First-principles data

Within r²SCAN+rVV10, a C2/c Cu₆Sn₅(001)/F4̄3m ZrCoBi(110) stack is found to have a minimum atom–atom distance between film and substrate of 2.57 Å and an interface dipole Δ of 0.74 eV. a P3̄1c Ti₃O(101̄0)/Fm3̄m TbN(100) stack was studied in r²SCAN+rVV10, where its minimum atom–atom distance between film and substrate equals 1.97 Å and its interface dipole Δ equals 0.39 eV. Within r²SCAN+rVV10, a P4₁2₁2 Ti₅Si₄(001)/I4/mmm Sr₄P₂O(001) stack is found to have a minimum atom–atom distance between film and substrate of 2.48 Å and an interface dipole Δ of 1.49 eV. Within r²SCAN+rVV10, an I4/mmm Hf₃Te₂(001)/Fm3̄m BaF₂(111) stack is found to have a minimum atom–atom distance between film and substrate of 3.35 Å and an interface dipole Δ of 0.00 eV. Within r²SCAN+rVV10, a Pnma SrCO₃(101)/R3̄c LaAlO₃(011̄2) stack is found to have a minimum atom–atom distance between film and substrate of 2.27 Å. a P6₃/mmc V₂AlC(0001)/P4/nmm BiOF(001) stack was studied in r²SCAN+rVV10, where its minimum atom–atom distance between film and substrate equals 1.99 Å and its interface dipole Δ equals 0.98 eV. a Fm3̄m ZrB₁₂(110)/F4̄3m LiAlGe(110) stack was studied in r²SCAN+rVV10, where its minimum atom–atom distance between film and substrate equals 2.12 Å and its interface dipole Δ equals 1.26 eV. Within r²SCAN+rVV10, a P6₃/mmc NiAs(101̄0)/F4̄3m GaAs(110) stack is found to have a minimum atom–atom distance between film and substrate of 2.41 Å and an interface dipole Δ of 0.29 eV. Within r²SCAN+rVV10, an I4/mcm Ni₂B(110)/Fd3̄m Ge(111) stack is found to have a minimum atom–atom distance between film and substrate of 2.41 Å. a P4/mmm FePt(100)/C2/m Y₂Si₂O₇(110) stack was studied in r²SCAN+rVV10, where its minimum atom–atom distance between film and substrate equals 2.01 Å and its interface dipole Δ equals 1.13 eV. a R3̄m PtTe(0001)/P3̄m1 ZrS₂(0001) stack was studied in r²SCAN+rVV10, where its minimum atom–atom distance between film and substrate equals 3.38 Å and its interface dipole Δ equals -0.70 eV. Within r²SCAN+rVV10, a Pnma ZrGe(001)/Pnma GeSe(100) stack is found to have a minimum atom–atom distance between film and substrate of 2.57 Å and an interface dipole Δ of -0.10 eV. a Pnma ZrPtGe(001)/P6₃/mmc MoSe₂(0001) stack was studied in r²SCAN+rVV10, where its minimum atom–atom distance between film and substrate equals 2.55 Å and its interface dipole Δ equals 0.07 eV. Within r²SCAN+rVV10, a Pm3̄m PrHg(110)/C2/c Y₂SiO₅(201̄) stack is found to have a minimum atom–atom distance between film and substrate of 2.35 Å and an interface dipole Δ of 0.84 eV. a P2₁/c Co₂Al₉(001)/P2₁3 FeSi(100) stack was studied in r²SCAN+rVV10, where its minimum atom–atom distance between film and substrate equals 2.19 Å and its interface dipole Δ equals -0.24 eV. a Cmcm SrSn(010)/F4̄3m InSb(110) stack was studied in r²SCAN+rVV10, where its minimum atom–atom distance between film and substrate equals 3.09 Å and its interface dipole Δ equals -2.25 eV.